La12Ga3N4 [Im-3m, cubic]
functional: r²SCAN+rVV10
volume: 27.2 Å³ per atom